Task: estimate the HISS result for N_O in low-density a-InGaZnO₄ (5.24 g/cm³) (on a host O site, original nearest neighbours Ga (1.80 Å), Ga (1.87 Å) and Zn (1.95 Å)) (remark: a learned potential made the glass; not checked against measurements, and a related check on crystals missed; one site in one model).
Answer: V_O filling energy per ½N₂ (charge 0 vacant, -1 occupied, ε_F at the CBM, negative if energy is released) -0.23 eV and V_O filling energy per ½N₂ (charge +2 vacant, -1 occupied, ε_F at the CBM, negative if energy is released) -0.47 eV